First-principles data

At the r2SCAN-D4/SMD//B3LYP-D4 level, the reaction Ge(GeH3)3-GeH3 + NH2O⁻ (Ge-Ge cleavage, aqueous, Ge cluster model) (3 further explicit waters, etchant at 1 mol/L, direct path with no adduct) (remark: this method missed its lab check; no saddle was found, so a constrained structure stands in for it) shows a Gibbs energy of the first transition state relative to the separated reactants (Ge-O forms and Ge-Ge breaks, 25 °C) of 101.8 kJ/mol.

At the ωB97M-V/C-PCM//B3LYP-D4 level, the aqueous cleavage of the Si-O bond of Si(OH)3-OH by acetic acid (3 further explicit waters, etchant at 1 mol/L, associative path) (remark: this method missed its lab check; no saddle was found, so a constrained structure stands in for it) shows a Gibbs energy of the first transition state relative to the separated reactants (Si-O forms, 25 °C) of 76.5 kJ/mol.

According to ωB97M-V/SMD//B3LYP-D4, the aqueous oxidation of the Si-H bond of SiH2(OH)-H by H2O2 (3 further explicit waters, etchant at 1 mol/L, multistep oxidation) (remark: this method missed its lab check; in ωB97M-V/SMD it lies below a neighboring minimum, so is no barrier from that side) has a Gibbs energy of the first transition state relative to the separated reactants (Si-O forms and 2 H transfers, 25 °C) of 76.1 kJ/mol.

According to ωB97M-V/SMD//B3LYP-D4, Si–Ge bond cleavage in SiH2(OH)-Ge(SiH3)3 (a cluster model of SiGe) by HF2⁻ in aqueous solution (3 further explicit waters, etchant at 1 mol/L, associative path) (remark: this method missed its lab check; no saddle was found, so a constrained structure stands in for it) has a Gibbs energy of the first transition state relative to the separated reactants (Si-F forms, 25 °C) of 35.4 kJ/mol.

At the PBE0-D3(BJ)/SMD//B3LYP-D4 level, aqueous H2O2 oxidation, with HF participating, of the Ge–Si bond in a cluster mimicking SiGe (GeH(SiH3)2-SiH3) (3 further explicit waters, etchant at 1 mol/L, its parts already together, multistep oxidation) (remark: this method missed its lab check; no saddle was found, so a constrained structure stands in for it) shows a Gibbs energy of the first transition state relative to the separated reactants (Si-O forms and H transfer, 25 °C) of 109.4 kJ/mol.

According to ωB97M-V/C-PCM//B3LYP-D4, the aqueous cleavage of the Si-H bond of SiF3-H by water (helped by NH3) (3 further explicit waters, etchant at 1 mol/L, associative path) (remark: this method missed its lab check; no saddle was found, so a constrained structure stands in for it; in ωB97M-V/SMD it lies below a neighboring minimum, so is no barrier from that side) has a Gibbs energy of the first transition state relative to the separated reactants (Si-O forms and 2 H transfers, 25 °C) of 35.5 kJ/mol.

According to ωB97M-V/SMD//B3LYP-D4, the H3PO4-induced splitting of the Si–N bond in a water-solvated silicon nitride cluster (SiF3-NHSiH3) (no further explicit waters, etchant at 1 mol/L, associative path) (remark: this method missed its lab check; no saddle was found, so a constrained structure stands in for it) has a Gibbs energy of the first transition state relative to the separated reactants (Si-O forms, 25 °C) of 29.2 kJ/mol.

According to LC-ωPBE-D3(BJ)/SMD//B3LYP-D4, the aqueous cleavage of the Ge-Ge bond of GeH-Ge at a corner of a ten-atom cage cut from germanium and capped with H, as on a (111) face (a cluster model of germanium) by water (3 further explicit waters, in pure water, direct path with no adduct) (remark: this method missed its lab check; no saddle was found, so a constrained structure stands in for it) has a Gibbs energy of the first transition state relative to the separated reactants (Ge-O forms and Ge-Ge breaks, 25 °C) of 185.9 kJ/mol.

According to ωB97M-V/C-PCM//B3LYP-D4, the HCl-assisted H2O2 oxidation of the Si-Si bond of the Si model cluster SiHF2-SiH3 in aqueous solution (3 further explicit waters, etchant at 1 mol/L, its parts already together, multistep oxidation) (remark: this method missed its lab check; in ωB97M-V/SMD it lies below a neighboring minimum, so is no barrier from that side) has a Gibbs energy of the first transition state relative to the separated reactants (Si-O forms and H transfer, 25 °C) of 53.3 kJ/mol.

According to r2SCAN-D4/SMD//B3LYP-D4, the aqueous reaction Zr(OH)3-NH2 + F⁻ (Zr–N cleavage, cluster model of an oxidized Zr nitride surface) (3 further explicit waters, etchant at 1 mol/L, a path on which the metal first binds the new group) (remark: this method missed its lab check; includes the metal's uptake of water; the metal may hold too few waters) has a Gibbs energy of the first transition state relative to the separated reactants (Zr-F forms, 25 °C) of -54.5 kJ/mol.

At the ωB97M-V/SMD//B3LYP-D4 level, the aqueous oxidation of the Ge-Ge bond of Ge(OGeH3)2(GeH3)-GeH3 (a cluster model of germanium under its native oxide) by HO2⁻ (3 further explicit waters, etchant at 1 mol/L, multistep oxidation) (remark: this method missed its lab check; the vibrations don't confirm a saddle) shows a Gibbs energy of the first transition state relative to the separated reactants (Ge-O forms, 25 °C) of 30.1 kJ/mol.

According to r2SCAN-D4/SMD//B3LYP-D4, the aqueous cleavage of the In-O bond of InCl2(H2O)-OIn(OH)2(H2O) (a cluster model of In2O3) by H3PO4 (3 further explicit waters, etchant at 1 mol/L, a path on which the metal first binds the new group) (remark: this method missed its lab check; in ωB97M-V/SMD it lies below a neighboring minimum, so is no barrier from that side; includes the metal's uptake of water; the metal may hold too few waters; forms with a further bridge, which can be much lower, were left out) has a Gibbs energy of the first transition state relative to the separated reactants (In-O forms and H transfer, 25 °C) of -85.5 kJ/mol.

At the r2SCAN-D4/SMD//B3LYP-D4 level, Ge–Si bond cleavage in Ge(SiH3)3-SiH3 (a cluster model of SiGe) by NH2O⁻ in aqueous solution (3 further explicit waters, etchant at 1 mol/L, direct path with no adduct) (remark: this method missed its lab check; no saddle was found, so a constrained structure stands in for it) shows a Gibbs energy of the first transition state relative to the separated reactants (Ge-O forms and Ge-Si breaks, 25 °C) of 150.8 kJ/mol.

According to ωB97M-V/C-PCM//B3LYP-D4, the Si-O bond hydrolysis of Si(OH)F2-OH with H3PO4 assistance in aqueous medium (3 further explicit waters, etchant at 1 mol/L, associative path) (remark: this method missed its lab check) has a Gibbs energy of the first transition state relative to the separated reactants (Si-O forms, 25 °C) of 39.7 kJ/mol, a Gibbs energy of the first intermediate relative to the separated reactants (adduct, 25 °C) of 47.9 kJ/mol, a Gibbs energy of the second transition state relative to the separated reactants (H transfer, 25 °C) of 42.2 kJ/mol, a Gibbs energy of the third intermediate relative to the separated reactants (adduct, 25 °C) of 25.3 kJ/mol, a Gibbs energy of the fourth transition state relative to the separated reactants (Si-O breaks, 25 °C) of 29.4 kJ/mol and a Gibbs energy of the product complex relative to the separated reactants (25 °C) of 9.3 kJ/mol.

At the ωB97M-V/C-PCM//B3LYP-D4 level, the aqueous oxidation of the Ge-Ge bond of Ge(GeH3)2(OH)-GeH3 (a cluster model of germanium) by H2O2 with F⁻ (3 further explicit waters, etchant at 1 mol/L, its parts already together, multistep oxidation) (remark: this method missed its lab check; in ωB97M-V/SMD it lies below a neighboring minimum, so is no barrier from that side) shows a Gibbs energy of the first transition state relative to the separated reactants (Ge-O forms and 2 H transfers, 25 °C) of 66.8 kJ/mol.

At the PBE0-D3(BJ)/SMD//B3LYP-D4 level, the attack of F⁻(aq) that cleaves the Ge–O linkage in GeF3–OSi(OH)3 (a molecular model of germanium silicate) (3 further explicit waters, etchant at 1 mol/L, associative path) (remark: this method missed its lab check; no saddle was found, so a constrained structure stands in for it; in ωB97M-V/SMD it lies below a neighboring minimum, so is no barrier from that side) shows a Gibbs energy of the first transition state relative to the separated reactants (Ge-F forms, 25 °C) of 5.1 kJ/mol.

At the ωB97M-V/SMD//B3LYP-D4 level, the breaking of the In-N bond in a cluster model of InN, In(OH)F(H2O)-NHIn(OH)2(H2O), on reaction with HCl in the aqueous phase (3 further explicit waters, etchant at 1 mol/L, its parts already together, a path on which the metal first binds the new group) (remark: this method missed its lab check; the vibrations don't confirm a saddle; includes the metal's uptake of water; the metal may hold too few waters; forms with a further bridge, which can be much lower, were left out) shows a Gibbs energy of the first transition state relative to the separated reactants (In-Cl forms, 25 °C) of -78.9 kJ/mol.

According to ωB97M-V/C-PCM//B3LYP-D4, aqueous Si-O hydrolysis of low-k OSG (cluster model Si(CH3)(OH)2-OH) (3 further explicit waters, in pure water, associative path) (remark: this method missed its lab check; in ωB97M-V/SMD it lies below a neighboring minimum, so is no barrier from that side) has a Gibbs energy of the first transition state relative to the separated reactants (Si-O forms and 2 H transfers, 25 °C) of 118.7 kJ/mol and a Gibbs energy of the second transition state relative to the separated reactants (Si-O breaks and 2 H transfers, 25 °C) of 118.7 kJ/mol.

At the LC-ωPBE-D3(BJ)/SMD//B3LYP-D4 level, the hydrolysis of the Si–O bond of Si(OH)F2-OH in aqueous solution (3 further explicit waters, in pure water, associative path) (remark: this method missed its lab check; the vibrations don't confirm a saddle) shows a Gibbs energy of the first transition state relative to the separated reactants (Si-O forms, 25 °C) of 30.7 kJ/mol and a Gibbs energy of the fourth transition state relative to the separated reactants (Si-O breaks, 25 °C) of 30.4 kJ/mol.

According to r2SCAN-D4/SMD//B3LYP-D4, GeH3–SiH3 + H2O (aqueous Ge–Si cleavage assisted by NH3, SiGe cluster model) (3 further explicit waters, etchant at 1 mol/L, direct path with no adduct) (remark: this method missed its lab check; no saddle was found, so a constrained structure stands in for it) has a Gibbs energy of the first transition state relative to the separated reactants (Ge-O forms, Ge-Si breaks and H transfer, 25 °C) of 151.3 kJ/mol.

According to PBE0-D3(BJ)/SMD//B3LYP-D4, F⁻-induced cleavage of the Si-C bond of SiF3-CH2F in water (cluster model of an as-deposited or plasma-treated low-k film) (3 further explicit waters, etchant at 1 mol/L, associative path) (remark: this method missed its lab check; no saddle was found, so a constrained structure stands in for it) has a Gibbs energy of the first transition state relative to the separated reactants (Si-F forms, 25 °C) of 33.1 kJ/mol.

At the LC-ωPBE-D3(BJ)/SMD//B3LYP-D4 level, the aqueous cleavage of the Si-O bond of Si(OH)3-OH by water (helped by NH4⁺) (3 further explicit waters, etchant at 1 mol/L, associative path) (remark: this method missed its lab check; in ωB97M-V/SMD it lies below a neighboring minimum, so is no barrier from that side) shows a Gibbs energy of the first transition state relative to the separated reactants (Si-O forms and H transfer, 25 °C) of 87.6 kJ/mol and a Gibbs energy of the second transition state relative to the separated reactants (Si-O breaks and H transfer, 25 °C) of 83.1 kJ/mol.

At the ωB97M-V/SMD//B3LYP-D4 level, the H3PO4-aided attack of water that breaks the Ge–Ge bond of the Ge cluster model Ge(OH)3-GeH3 in the aqueous phase (3 further explicit waters, etchant at 1 mol/L, associative path) (remark: this method missed its lab check; in ωB97M-V/SMD it lies below a neighboring minimum, so is no barrier from that side) shows a Gibbs energy of the first transition state relative to the separated reactants (Ge-O forms and H transfer, 25 °C) of 38.8 kJ/mol, a Gibbs energy of the fourth transition state relative to the separated reactants (Ge-Ge breaks and H transfer, 25 °C) of 161.1 kJ/mol and a Gibbs energy of the fifth transition state relative to the separated reactants (2 H transfers, 25 °C) of 156.7 kJ/mol.

According to PBE0-D3(BJ)/SMD//B3LYP-D4, the Br2-induced oxidation in water of the Al–P linkage in an Al(OH)2(H2O)–PH2 cluster representing AlP (3 further explicit waters, etchant at 1 mol/L, multistep oxidation) (remark: this method missed its lab check; no saddle was found, so a constrained structure stands in for it; in ωB97M-V/SMD it lies below a neighboring minimum, so is no barrier from that side; includes the metal's uptake of water; the metal may hold too few waters) has a Gibbs energy of the first transition state relative to the separated reactants (P-Br forms and Br-Br breaks, 25 °C) of -10.5 kJ/mol and a Gibbs energy of the second transition state relative to the separated reactants (Al-P breaks, 25 °C) of -198.9 kJ/mol.